Computed values

HSE06 run on N on O's site near the interface of amorphous HfO2 on amorphous InGaZn4O7, 0.7 Å into the amorphous HfO2 from interface 2, at a site bonded to 3 Hf (remark: one site in one model; one charge is only metastable; not converged with the cell's size; this method missed its lab check) finished: E(+1/0) − EV, with EV of amorphous InGaZn4O7 = 2.48 eV, (+1/0) charge transition level below the CBM of amorphous InGaZn4O7 = 0.00 eV, E(+1/0) − EV, with EV of amorphous HfO2 = 2.48 eV, (+1/0) charge transition level below the CBM of amorphous HfO2 = 3.08 eV